ordered Sc₀.₂₅Al₀.₇₅N (P3m1) | DFT-r2SCAN | computed band gap: 3.38 eV
Rb₃ScBr₆ (R3̄) | DFT-HSE06 | computed band gap: 4.91 eV